tetragonal CsN3 (I4/mcm) | r²SCAN | density ρ: 3.32 g cm⁻³ | energy relative to competing phases: -14 meV/atom | cohesive energy (E_coh): 3.95 eV/atom; vs expt.: density = 3.5 g/cm³ (approximate)
Y6CrGe (#12) | r²SCAN | largest local moment: 3.56 μB | magnetization: 0.00 T | magnitude of the spin polarization at the Fermi level: 0.00 % | lowest energy among non-FM spin configurations, referenced to FM: -178 meV per magnetic atom
Li4BeSe3 (#88) | HSEsol | calculated band gap: 3.4 eV
Mg2VSe4F (#11) | r2SCAN+rVV10 (remark: the magnetic order is undecided) | largest local moment: 1.83 μB | magnetization: 0.00 T | magnitude of the spin polarization at the Fermi level: 0.00 % | lowest energy among non-FM spin configurations, referenced to FM: -1 meV per magnetic atom
CoPt4Be3 (#139) | r²SCAN | V/N: 12 A^3/atom
Zn3MnVN4 (#8) | r²SCAN | magnetization M: 0.0 μ_B/atom
YMnAl4 (#216) | r²SCAN | magnetization M: 0.0 μ_B/atom
Cr3BC (#62), no spin | r²SCAN | shear modulus G: 132 GPa | Young modulus: 347 GPa